* LiCa2Mg3Au6 [#65]: HSE03 (remark: doubtful: the cell and its end members may not have kept one structure) formation energy referenced to the P4/mmm phases of CaMgAu2 and LiMgAu2 19.16 meV per atom